Calculations on an oxygen vacancy defect (Vac<sub>O</sub>) in A-lanthanum oxide (charge +1, spin 1/2, on the O site with 6 La at a mean 2.73 Å, about D3d symmetry) with r²SCAN on HSE06 geometries yield a summed spin population Σρ(La) of 0.74 electrons and a summed spin population Σρ(O) of 0.26 electrons.

With PBEsol on HSE06 geometries, we obtain for lanthanum replacing zirconium (La<sub>Zr</sub>) in baddeleyite (zirconia) (charge +1, spin 1, about C1 symmetry) (remark: a lower, rearranged state exists) a summed spin population Σρ(La) of 0.04 electrons, a summed spin population Σρ(O) of 2.01 electrons and a summed spin population Σρ(Zr) of -0.05 electrons.